{"formula": "clean Ru(0001)", "case": "bis(ethylbenzene)molybdenum adsorbed, 1.01 nm² of surface per supercell", "xc": "r²SCAN+rVV10", "remark": "crowded by its periodic images; the adsorbed molecule has a nearly broken bond", "nearest-neighbor distance from the molecule's Mo to surface Ru [Å]": 2.37, "nearest-neighbor distance from the molecule's C to surface Ru [Å]": 2.17, "nearest-neighbor distance from the molecule's H to surface Ru [Å]": 1.84, "maximum Mo-C bond elongation upon adsorption [%]": 79, "net Bader charge of the adsorbed molecule [e]": -0.31}